Calculated properties

Task: estimate the r²SCAN result for Ga2 S1 Se2 [No. 44].
Answer: B0 34 GPa

Q: What does TASK give for ordered Ge₀.₂₅Si₀.₇₅O₂ [No. 47]?
A: The computed E_gap is 6.04 eV.